Calculated properties

LiCd2GaSe4 (space group I-4), Na substituting for Li, 1 in 4 by r2SCAN+rVV10 (remark: doubtful: it includes the strain energy of another functional's geometry) -> substitution energy E_sub 0.57 eV